Computed values

Formula; Case; Functional; Remark; Result
bare (0001) face of ruthenium; "tetrakis(dimethylamido)hafnium adsorbed on a full inhibitor layer of CF3C2H4SH (bound by CF3C2H4SH → C3H4SF3* + ½ H2; 5.7 per nm²), less one molecule per cell,, 1.57 nm² slab cell, gas phase at 10 Pa"; transition-state theory on optB88-vdW//r²SCAN+rVV10; "not checked against measurements; the reference layer relaxed to a lower form; with estimated vibrations"; log10(θ) at adsorption-desorption equilibrium for the intact molecule, 250 °C, reactions ignored -8.9
amorphous Si₃N₄ film surface with NH₂ and NH site densities of 4.3 and 4.3 nm⁻², respectively; bis(1-dimethylamino-2-propoxo)copper adsorbed, 2.33 nm² slab cell, gas phase at 10 Pa; transition-state theory on ωB97M-V//r²SCAN+rVV10; "not checked against measurements; one patch of a glass that a learned potential made; the slab has a lower form"; log10(θ) at adsorption-desorption equilibrium for the intact molecule, 250 °C, reactions ignored -1.6
methylated amorphous SiO2 (a model of SiOCH), with 2.8 Si-CH3 and 1.4 OH per nm², carrying the product of O-H* + CoCp2 → O-Co(C5H5)* + CpH; H2 adsorbed, 1.45 nm² cell, gas at 10 Pa; transition-state theory on optB88-vdW//r²SCAN+rVV10; "not checked against measurements; one patch of a glass that a learned potential made; the precursor's own reaction is doubtful; the slab may have a lower form"; log10(θ) at adsorption-desorption equilibrium for the intact molecule, 250 °C, reactions ignored -5.5
bare (110) face of molybdenum; "H2 adsorbed on a full inhibitor layer of trimethylamine (bound by NMe3 → C3H8N* + ½ H2; 3.3 per nm²), 1.54 nm² slab cell, gas phase at 10 Pa"; transition-state theory on optB88-vdW//r²SCAN+rVV10; r2SCAN+rVV10 missed its lab check on layers' densities and losses; log10(θ) at adsorption-desorption equilibrium for the intact molecule, 250 °C, reactions ignored -7.3
hydroxylated wurtzite ZnO(0001), with 5.6 bridging OH per nm²; "MoO2Cl2 adsorbed on a full inhibitor layer of (dimethylamino)trimethylsilane (bound by SiMe3(NMe2) + H* → SiC3H9* + C2H7N; 2.8 per nm²), less one molecule per cell,, 1.44 nm² cell, gas at 10 Pa"; transition-state theory on HSE06-D3(BJ)//r²SCAN+rVV10; "not checked against measurements; the polar slab has an unscreened field; with estimated vibrations"; log10(θ) at adsorption-desorption equilibrium for the intact molecule, 400 °C, reactions ignored 0.0
hydroxylated monoclinic ZrO₂(1̄11), with 4.5 bridging OH per nm², carrying the product of O-H* + MoO₂Br₂ → O-MoO₂Br* + HBr; H2 adsorbed, 1.33 nm² slab cell, gas phase at 10 Pa; transition-state theory on HSE06-D3(BJ)//r²SCAN+rVV10; not checked against measurements; log10(θ) at adsorption-desorption equilibrium for the intact molecule, 250 °C, reactions ignored -7.7
bare (100) face of copper; (cyclopentadienyl)tris(dimethylamido)hafnium adsorbed, 1.01 nm² slab cell, gas phase at 10 Pa; transition-state theory on optB88-vdW//r²SCAN+rVV10; "not checked against measurements; crowded by its periodic images; the adsorbed molecule has a nearly broken bond"; log10(θ) at adsorption-desorption equilibrium for the intact molecule, 250 °C, reactions ignored -2.5
amorphous Al2O3 with 7.2 OH per nm²; "MoO2Cl2 adsorbed on a full inhibitor layer of (dimethylamino)dimethyl(3,3,3-trifluoropropyl)silane (bound by SiMe2(C2H4CF3)(NMe2) + H* → SiC5H10F3* + C2H7N; 1.8 per nm²), less one molecule per cell,, 1.11 nm² cell, gas at 10 Pa"; transition-state theory on rev-vdW-DF2//r²SCAN+rVV10; "not checked against measurements; one patch of a glass that a learned potential made; the slab has a lower form; with estimated vibrations"; log10(θ) at adsorption-desorption equilibrium for the intact molecule, 400 °C, reactions ignored -3.7
amorphous MoO₃ slab with 4.1 OH per nm², standing in for the native oxide on Mo, on which O-H* + MoF₆ → O-MoF₅* + HF has taken place; H2 adsorbed, 1.46 nm² slab cell, gas phase at 10 Pa; transition-state theory on optB88-vdW//r²SCAN+rVV10; "not checked against measurements; one patch of a glass that a learned potential made; the precursor's own reaction is doubtful"; log10(θ) at adsorption-desorption equilibrium for the intact molecule, 250 °C, reactions ignored -7.1
pristine (110) surface of NiAl; "HfCl4 adsorbed on a full inhibitor layer of butanethiol (bound by BuSH → C4H9S* + ½ H2; 6.5 per nm²), less one molecule per cell,, 0.92 nm² slab cell, gas phase at 10 Pa"; transition-state theory on rev-vdW-DF2//r²SCAN+rVV10; "not checked against measurements; the reference layer relaxed to a lower form; with estimated vibrations"; log10(θ) at adsorption-desorption equilibrium for the intact molecule, 250 °C, reactions ignored -10.1
bare W(110); "tetrakis(dimethylamido)hafnium adsorbed on a full inhibitor layer of butylsilane (bound by SiH3(nBu) → SiC4H11* + ½ H2; 4.7 per nm²), 1.48 nm² cell, gas at 10 Pa"; transition-state theory on rev-vdW-DF2//r²SCAN+rVV10; "not checked against measurements; with estimated vibrations"; log10(θ) at adsorption-desorption equilibrium for the intact molecule, 250 °C, reactions ignored -10.9
bare (0001) face of cobalt; "H2O adsorbed on a full inhibitor layer of acetic acid (bound by AcOH → C2H3O2* + ½ H2; 6.8 per nm²), 1.47 nm² slab cell, gas phase at 10 Pa"; transition-state theory on rev-vdW-DF2//r²SCAN+rVV10; r2SCAN+rVV10 missed its lab check on layers' densities and losses; log10(θ) at adsorption-desorption equilibrium for the intact molecule, 250 °C, reactions ignored -7.6
amorphous HfO2 with 6.7 OH per nm²; "tetrakis(dimethylamido)hafnium adsorbed on a full inhibitor layer of CF3C2H4SH (bound by CF3C2H4SH + OH* → C3H4SF3* + H2O; 3.3 per nm²), 1.19 nm² cell, gas at 10 Pa"; transition-state theory on ωB97M-V//r²SCAN+rVV10; "not checked against measurements; one patch of a glass that a learned potential made; with estimated vibrations"; log10(θ) at adsorption-desorption equilibrium for the intact molecule, 250 °C, reactions ignored -7.5
Si₀.₅Ge₀.₅(100) with Si–Ge dimers each carrying OH on the Si and H on the Ge, the OH alternating sides along the row; Mo(CO)6 adsorbed, 1.22 nm² slab cell, gas phase at 10 Pa; transition-state theory on rev-vdW-DF2//r²SCAN+rVV10; "not checked against measurements; one random arrangement of the alloy"; log10(θ) at adsorption-desorption equilibrium for the intact molecule, 250 °C, reactions ignored -9.1
amorphous Ta2O5 with 4.7 OH per nm², carrying the product of O-H* + Ru(acac)2(CO)2 → O-Ru(acac)(CO)2* + Hacac; H2 adsorbed, 1.27 nm² cell, gas at 10 Pa; transition-state theory on optB88-vdW//r²SCAN+rVV10; "not checked against measurements; one patch of a glass that a learned potential made; the precursor's own reaction is doubtful; the reference surface relaxed to a lower form; the slab has a lower form"; log10(θ) at adsorption-desorption equilibrium for the intact molecule, 250 °C, reactions ignored -7.0
non-crystalline TiO₂ with 4.1 surface OH groups per square nanometer; "TiCl4 adsorbed on a full inhibitor layer of acetylacetone (enol) (bound by Hacac + OH* → C5H7O2* + H2O; 2.0 per nm²), less one molecule per cell,, 1.46 nm² slab cell, gas phase at 10 Pa"; transition-state theory on r²SCAN+rVV10; "not checked against measurements; a better pose may have been missed; one patch of a glass that a learned potential made; with estimated vibrations"; log10(θ) at adsorption-desorption equilibrium for the intact molecule, 250 °C, reactions ignored -3.8